DFT results

| Crystal | System | Theory | Remark | Result |
|---|---|---|---|---|
| BaZr0.25Ge0.75O3/YSc0.25Lu0.75O3 on KNbO3(001) | - | a dielectric-dependent hybrid + SOC | this method failed a lab check: barrier for electrons | CBO (YSc0.25Lu0.75O3 relative to BaZr0.25Ge0.75O3) 3.654 eV |
| Ni2Ge on BeTe(110) | - | r²SCAN | - | interfacial energy 1.11 J/m² |
| nickel(111) contact to monolayer tin disulfide | - | r2SCAN+rVV10 with HSE06 band edges | the sheet didn't stay whole; this method failed a lab check: a barrier's change between two contacts, against spectra | Φ_Bn 0.325 eV; Φ_Bp 2.138 eV |
| Fm-3m YN(100) on I4/mmm Ca2ZnN2(001) | - | r2SCAN+rVV10 with HSE06 band edges | - | VBO (YN relative to Ca2ZnN2) 0.04 eV; CBO (YN relative to Ca2ZnN2) -0.49 eV |
| Pd(001) on Hf-ended SrHfO3(101) (orthorhombic perovskite structure) | - | r2SCAN+rVV10 | this method failed a lab check: a work of adhesion's change between two substrates | work of interfacial separation per unit area 1.60 J/m²; work of adhesion (limited to the metal's work of cohesion) 1.60 J/m²; contact angle 104 ° |
| junction between In0.5Ga0.5P and Al0.125Ga0.875As on a (001) GaAs substrate | - | HSE06 + SOC | - | CBO (Al0.125Ga0.875As relative to In0.5Ga0.5P) -0.102 eV; VBO (In0.5Ga0.5P relative to Al0.125Ga0.875As) -0.399 eV; calculated energy gap of In0.5Ga0.5P 1.940 eV; calculated energy gap of Al0.125Ga0.875As 1.439 eV |
| S_Si substitutional impurity at the NiSi(100)∥Si(111) interface | at a coverage of 1.3 × 10¹⁴ atoms cm⁻² | r²SCAN | an idealized interface; this method failed its lab check | electron Schottky barrier height 0.26 eV; Schottky barrier height for holes 0.51 eV |
| OsB2 on α-Ga2O3(0001) | - | r2SCAN with HSE06 band edges | this method failed its lab check | Φ_Bn 0.45 eV; Φ_Bp 4.17 eV |
| AlAs/Hg0.25Zn0.75Se on Ge(110) | - | HSE06 + SOC | this method failed a lab check: barrier for electrons | CBO (Hg0.25Zn0.75Se relative to AlAs) -0.681 eV |
| tetragonal InGaAs2(100) [zincblende (110)]/cubic manganese(II) oxide (100) | - | r2SCAN+rVV10 with HSE06 band edges | - | VBO (InGaAs2 relative to MnO) 0.79 eV; CBO (InGaAs2 relative to MnO) -1.66 eV |
| Si substituting for Al, Ga or In at the In0.5Al0.5As/In0.5Ga0.5As(001) interface | at a coverage of 1.44 × 10¹⁴ atoms cm⁻² | HSE | - | bulk-to-interface segregation energy ΔE_seg (In0.5Ga0.5As bulk reference) 0.02 eV; bulk-to-interface segregation energy ΔE_seg (In0.5Al0.5As bulk reference) -0.20 eV; ΔE for solute transfer (bulk In0.5Ga0.5As → bulk In0.5Al0.5As) 0.22 eV |
| MgAg in contact with germanium(110) | - | r2SCAN with HSE06 band edges | this method failed its lab check | Φ_Bn 0.63 eV; Φ_Bp 0.03 eV |
| amorphous SiO2/largely crystalline HfO2 with a mixed oxide layer of 75% Sc and 25% Sm | - | r2SCAN with HSE06's opening | a learned potential made the glass; 4f levels left out | calculated bandgap (slab calculation) 5.097 eV |
| tetragonal AlInAs2(001) [zincblende (100)]/tetragonal Ba3In2O6(001) interface | - | r2SCAN+rVV10 | - | interface separation energy 0.90 J/m²; shortest interfacial contact distance 2.16 Å; interfacial dipole 1.96 eV |
| junction between Al0.0625Ga0.9375Sb and indium arsenide on a (001) InP0.5625Sb0.4375 substrate | - | HSE06 + SOC | - | CBO (InAs relative to Al0.0625Ga0.9375Sb) -0.854 eV; VBO (Al0.0625Ga0.9375Sb relative to InAs) 0.502 eV; calculated energy gap of Al0.0625Ga0.9375Sb 0.526 eV; calculated energy gap of InAs 0.173 eV |
| junction between Si0.9375Ge0.0625 and Si0.75Ge0.25 on a (001) Si substrate | - | HSE06 + SOC | - | CBO (Si0.75Ge0.25 relative to Si0.9375Ge0.0625) 0.061 eV; VBO (Si0.9375Ge0.0625 relative to Si0.75Ge0.25) -0.198 eV; calculated energy gap of Si0.9375Ge0.0625 1.073 eV; calculated energy gap of Si0.75Ge0.25 0.935 eV |